compound & symmetry & case & functional & remark & result \\
\hline
clean Ru(0001) & - & reaction Ti(NMe2)4 → C8H23N4Ti* + H* (by C-H scission; Ti(NMe2)4 = tetrakis(dimethylamido)titanium) at a full inhibitor layer of bis(dimethylamino)dimethylsilane (bound by SiMe2(NMe2)2 → SiC6H17N2* + ½ H2; 1.9 per nm²), less one molecule per cell,, 1.57 nm² cell, gas at 10 Pa & transition-state theory on r2SCAN+rVV10 & not checked against measurements; with estimated vibrations & Arrhenius activation energy for reaction from the adsorbed state (250 °C) 0.36 eV; log10 of the attempt frequency for reaction from the adsorbed state in s⁻¹ at 250 °C 8.1; log k (base 10, k in s⁻¹) for the surface reaction from the adsorbed state at 250 °C 4.6; decadic logarithm of the reverse reaction rate constant, k in s⁻¹, at 250 °C 4.2; lg of the reactive collision probability at the surface at 250 °C -3.8 \\
bare α-Al2O3(0001) & - & etch step HCl(g) → Cl (on 1 Al) + H (on 1 O) (HCl splitting its H-Cl bond, starting over Al and O), 1.37 nm² cell & r2SCAN+rVV10 & - & change in zero-point energy from the separated reactants to the product 0.16 eV \\
intermediate in the gas-phase ligand-exchange reaction AlH(CH$_3$)$_2$ + Al(C$_2$H$_5$)$_3$ → Al(C$_2$H$_5$)(CH$_3$)$_2$ + AlH(C$_2$H$_5$)$_2$ & - & singlet, with both the old and the new bonds & ωB97X-D3(BJ) & - & r(Al–H) of the scissile bond 1.72 Å; Mayer bond order of the Al–H bond broken in the reaction 0.47; r(Al–C) of the scissile bond 2.14 Å; Mayer bond order of the Al–C bond broken in the reaction 0.57; Al-C bond distance (bond that forms during the reaction) 2.16 Å; Mayer bond order of the new Al–C bond made by the reaction 0.53 \\
nitrided SiO$_2$/4H-SiC (polar faces) & - & C atom (bonded to 1 O at 1.43 Å and 3 Si at 1.88 to 1.95 Å; bonded to the added O; 0.7 Å into the 4H-SiC from the interface at the C face (000-1) of 4H-SiC) at interstitial O (charge -2; 0.6 Å into the amorphous SiO2 from the interface at the C face (000-1) of 4H-SiC) in a stack & PBEsol ΔSCF on HSE06 geometries & atoms' shifts narrowly missed their lab check; one small model of the interface; a lower structure may be missing & ΔE$_B$(C 1s) relative to the same atom in the defect-free system -1.62 eV; initial-state term of ΔE$_B$(C 1s) relative to the same atom in the defect-free model -1.63 eV; final-state relaxation contribution to the C 1s BE shift vs. the same atom with no defect 0.01 eV \\
gaseous BEt2 & - & - & ωB97M-V//PBE0-D3(BJ) & - & ground-state spin multiplicity 2 \\
aqueous cleavage of the Si-N bond of SiF3-N(SiH3)2 (a cluster model of silicon nitride) by water (helped by NH4⁺) & - & 3 further explicit waters, etchant at 1 mol/L, associative path & ωB97M-V/C-PCM//B3LYP-D4 & this method missed its lab check; ωB97M-V's Si-N barriers are far below those from measured etch rates & largest free energy barrier at 25 °C measured from the reactants or any preceding minimum 54.2 kJ mol⁻¹; per-bond log10 TST rate (rate in s⁻¹) for 1 M etchant at T = 25 °C 3.3 \\
a-Si$_3$N$_4$ slab terminated by NH$_2$ (4.3 nm⁻²) and NH (4.3 nm⁻²) & - & butanethiol adsorbed, 1.16 nm² cell & ωB97M-V//r2SCAN+rVV10 & not checked against measurements; one patch of a glass that a learned potential made; the slab has a lower form & adsorption energy of the intact molecule, negative when bound -0.77 eV \\
Ge(100)-(2×1), with one OH and one H on each dimer, and every OH on the same side of the row & - & band of the O-H stretch of OH bonded to Ge (4 modes per cell) at the reacting site before the step O-H* + HfCl4 → O-HfCl3* + HCl, 1.3 nm² cell & r2SCAN+rVV10 & not checked against measurements; this method's intensities are noisy on Si and Ge, and weak ones by twofold or more & out-of-plane IR intensity per cell 86 km/mol \\
single Ir adatom on a free-standing pristine 1T-ZrS$_2$ monolayer & - & - & r2SCAN+rVV10 & this method missed its lab check; may not be converged & energy of the transition state for crossing the sheet, with the free atom as zero -3.23 eV; energy at the through-sheet saddle point with respect to bulk iridium 4.36 eV \\
clean W(110) & - & reaction HfI4 → HfI3* + I* at a full inhibitor layer of trimethoxy(propyl)silane (bound by Si(nPr)(OMe)3 → SiC5H13O2* + CH2O* + ½ H2; 2.0 per nm²), less one molecule per cell,, 1.48 nm² cell, gas at 10 Pa & transition-state theory on rev-vdW-DF2//r2SCAN+rVV10 & not checked against measurements; its electronic state is in doubt; the reference layer relaxed to a lower form; with estimated vibrations & Arrhenius activation energy for reaction from the adsorbed state (250 °C) 0.34 eV; log k (base 10, k in s⁻¹) for the surface reaction from the adsorbed state at 250 °C 9.8; decadic logarithm of the reverse reaction rate constant, k in s⁻¹, at 250 °C 12.4; log10 of forward reaction events per site per second at 250 °C, disregarding the reverse reaction 3.9 \\
HCl on amorphous InGaZnO$_4$ with 6.9 OH/nm² & - & coverage 0.86 per nm², reacted: split into Cl (on In) and H (on O), 1 Cl-H bond opened & HSE06-D3//r2SCAN+rVV10 & not checked against measurements; one small patch, and a learned potential made the glass; the surface is metastable, as it has a lower form; other products may be lower & E$_{ads}$ for reactive adsorption from the gas phase (negative if exothermic) -1.69 eV \\
Ge-N bond-breaking reaction in wet etching of an oxidized germanium nitride surface (modeled as the cluster Ge(OH)$_3$-NHGe(OH)$_3$) by aqueous H$_3$PO$_4$ & - & 3 further explicit waters, etchant at 1 mol/L, associative path & LC-ωPBE-D3(BJ)/SMD//B3LYP-D4 & this method missed its lab check; the change with temperature is unreliable & per-bond log10 TST rate (rate in s⁻¹) for 1 M etchant at T = 80 °C 8.4; per-bond log10 TST rate (rate in s⁻¹) for 1 M etchant at T = 160 °C 6.9 \\
tungsten monocarbide (WC) & P-6m2, #187 & freestanding 1.26 nm (10-10) film, 10 atomic layers, unlike faces with the top one C-terminated, 300 K, current along [1-210] & RPBE on rescaled r2SCAN geometries & not checked against measurements; functionals differ widely on its moments & width-normalized ballistic conductance at ΔE$_F$ = -0.2 eV 14.4 G₀/nm; width-normalized ballistic conductance at ΔE$_F$ = -0.1 eV 13.5 G₀/nm; width-normalized ballistic conductance at ΔE$_F$ = +0.1 eV 10.6 G₀/nm; width-normalized ballistic conductance at ΔE$_F$ = +0.2 eV 8.58 G₀/nm \\
bixbyite diindium trioxide & Ia-3, #206 & V$_{\mathrm{O}}$–Mg$_{\mathrm{In}}$ complex, charge +2, spin 1/2, on the In site with 6 O at a mean 2.19 Å, about C1 symmetry, nucleus: O with 1 Mg at 2.03 Å and 3 In at 2.19 to 2.36 Å, 2.44 Å from the atom with the most spin & hybrid DFT (HSE06) & - & isotropic hyperfine parameter a for ¹⁷O -44.1 MHz; anisotropic part b of the ¹⁷O hyperfine interaction (A∥ = a$_{iso}$ + 2b) -48.2 MHz; ¹⁷O quadrupole coupling constant -4.38 MHz; η$_Q$ 0.45; Voronoi spin population of the atom 0.297 electrons; s-orbital spin population in the atom's PAW sphere 0.008 electrons \\
C2H2 adsorbed on bare TiN(100) & - & coverage 0.86 per nm², intact & RPBE & - & minimum C-Ti distance between adsorbate C and surface Ti 2.19 Å \\
an O vacancy near the interface of Al2O3 on 4H-SiC(0001) & - & 5.4 Å into the amorphous Al2O3 from interface 1, the Si face, (0001), of 4H-SiC against Al2O3, at a site bonded to 3 Al & HISS & one site in one model; shallow levels aren't counted; includes a wider rearrangement of the stack; a lower structure may be missing & favoured charge state with the Fermi energy at the 4H-SiC VBM 2 e; q(E$_F$ = E$_C$), 4H-SiC 0.00 e \\
Pca2₁ HfO$_2$ with 12.5% In on cation sites, compensated by vacancies on 3.12% of O sites & - & stress-free, one quasi-random Hf28In4O62 cell, uniform polarization reversal through the tetragonal structure & DFT (LDA) & the same calculation in r2SCAN+rVV10 missed its lab check; the tetragonal structure is no minimum here, so the path may pass by others; real films switch at far lower fields & forward intrinsic coercive field (maximum-slope estimate from the switching path) 14.5 MV/cm; E$_c$,int from the path's maximum slope, backward direction 7.4 MV/cm \\
clean Cu(111) & - & acetic acid adsorbed, 0.88 nm² cell & r2SCAN+rVV10 & - & nearest-neighbour distance from the molecule's O to surface Cu 2.08 Å; sum of the Bader net atomic charges over the adsorbed molecule -0.04 e \\
the reaction CNH2* → CNH* + H* on Al/Sc-terminated Al3Sc(111) & - & - & harmonic transition-state theory on rev-vdW-DF2 & this method missed its lab check on barriers & log10(k$_1$/s⁻¹), forward step, T = 200 °C 3.5; log10(k$_1$/s⁻¹), forward step, T = 300 °C 5.2; log10(k$_1$/s⁻¹), forward step, T = 400 °C 6.5; log10(k$_{rev}$/s⁻¹) at 300 °C, per site at unit coverages 3.0 \\
Si(111), with one H on each top Si atom & - & etch step (*Si)SiF3 + HF(g) + HF(g) → *SiH + HF(g) + SiF4(g) (HF breaking the last Si-Si back bond, with a second HF as the proton's relay; once the site has reacted with 2 HF), 1.15 nm² cell & transition-state theory on HSE06-D3(BJ)//r2SCAN+rVV10 & r2SCAN+rVV10 missed its lab check on barriers & common logarithm of the elementary-step rate constant in s⁻¹ at 25 °C, referenced to the adsorbed state -17.9; common logarithm of the elementary-step rate constant in s⁻¹ at 250 °C, referenced to the adsorbed state -5.1; common logarithm of the elementary-step rate constant in s⁻¹ at 600 °C, referenced to the adsorbed state 1.7 \\
gas-phase reaction CoCl2(NH3) → CoCl2 + NH3 & - & - & a collision-limit estimate on PBE0-D3(BJ) & not checked against measurements & log10 of an upper bound on the high-pressure rate constant in s⁻¹ at 200 °C 4.1; log10 of an upper bound on the high-pressure rate constant in s⁻¹ at 300 °C 6.2; log10 of an upper bound on the high-pressure rate constant in s⁻¹ at 400 °C 7.6 \\
Al$_7$BN$_8$ & Cm, #8 & C$_{\mathrm{Al}}$, an ordered alloy, on the 4b site with 4 N neighbours at a mean 1.90 Å & DFT (r2SCAN) & - & shortest C–N separation, defect charge +1 1.35 Å; C dopant offset from the lattice site at q = +1 0.36 Å; shortest C–N separation, defect charge -1 1.52 Å; C dopant offset from the lattice site at q = -1 0.92 Å \\
clean GaN(10-10) & - & neutral Sc atom on Ga's site, 1.32 nm² cell & r2SCAN+rVV10 & - & Bader charge of the Sc atom (in the top atomic layer) 1.87 e; Bader charge of the Sc atom (in the second atomic layer) 1.89 e; Bader charge of the Sc atom (in the third atomic layer) 1.89 e; Bader charge of the Sc atom (in the fourth atomic layer) 1.90 e; Bader charge of the Sc atom (in the sixth atomic layer) 1.90 e \\
gas-phase dissociative ionization e⁻ + NbMe4 → NbMe3⁺ + CH3 + 2 e⁻ & - & - & B2GP-PLYP-D3(BJ)//ωB97X-D3(BJ) & not checked against measurements & 0 K thermochemical limit for the reaction 9.21 eV \\
Al$_3$Ni$_2$ & P-3m1, #164 & nickel atoms randomly occupying aluminum lattice sites, 12.0 per 100 lattice sites, or 20% of the Al sites & r2SCAN on PBEsol geometries & - & approximate relative contribution of aluminum to the PDOS at E$_F$ 8 %; approximate relative contribution of nickel to the PDOS at E$_F$ 92 % \\
gaseous Pt(SiH3)(CH3)(CO)2 & - & - & ωB97X-D3(BJ) & - & dipole moment 2.57 D \\
reaction Rh(Cp)* → Rh* + (Cp)* on Rh(111) precovered with 7.9 CO per nm² & - & 1.01 nm² cell & r2SCAN+rVV10//rev-vdW-DF2 & this method puts whole depositions too far uphill; the slab's lower magnetic state isn't used & reaction energy at infinite separation of the adsorbed species 0.31 eV \\
surface-bound SiFI on silicon-terminated NbSi$_2$(10-12) & - & - & rev-vdW-DF2 & some starts fell apart, so it may be short-lived & minimum Si-Si bond length between adsorbate and surface 2.43 Å; nearest surface Nb distance from adsorbate Si 2.50 Å; nearest surface Nb distance from adsorbate I 3.05 Å; F–Si bond length in the adsorbate 1.61 Å; Si–I bond length in the adsorbate 2.61 Å \\
the gas-phase ion-pair formation e⁻ + TaFCl2 → TaCl2⁺ + F⁻ + e⁻ & - & - & r2SCAN-D4//ωB97X-D3(BJ) & not checked against measurements; a ground state's spin is unsure & 0 K thermochemical limit for the reaction 10.89 eV \\
amorphous oxide with a metal composition of In:Ga:Zn = 1:3:2 & - & O atom (of a hydroxyl; neighbours Ga at 1.85 Å (which has 4 O), Zn at 2.12 Å (5 O); H at 0.968 Å; 0.97 Å from the defect) at interstitial H (charge +1; as a hydroxyl; nearest metals Ga at 2.4 Å, Zn at 2.5 Å, Zn at 2.8 Å, Zn at 2.9 Å and Zn at 2.9 Å) & DFT (r2SCAN) & not checked against measurements; a learned potential made the glass; without the cell's charged background, about 0.2 eV higher per unit of positive charge; with the core hole its sign may differ & initial-state O 1s core-level shift (CLS) from the mean O binding energy in the defect-free film 0.80 eV; initial-state contribution to the O 1s binding energy shift, referenced to the same atom with no defect present 1.16 eV \\
non-crystalline TiO$_2$ with 4.1 surface OH groups per square nanometer & - & reaction O-H* + MoCl5 → O-MoCl4* + HCl at a full inhibitor layer of aniline (bound by aniline + OH* → C6H6N* + H2O; 2.7 per nm²), 1.46 nm² cell & r2SCAN+rVV10 & not checked against measurements; from a constrained structure, not a true saddle; one patch of a glass that a learned potential made; the products lie above the transition state & saddle-point energy relative to the isolated reactants -0.59 eV; shift of the transition-state energy by the inhibitor, inhibited less uninhibited surface, each at its best site 0.39 eV \\
gas-phase dissociative electron attachment e⁻ + SbH2(NEtMe) → SbH(NEtMe) + H⁻ & - & - & r2SCAN-D4//ωB97X-D3(BJ) & not checked against measurements & 0 K thermochemical limit for the reaction 1.85 eV \\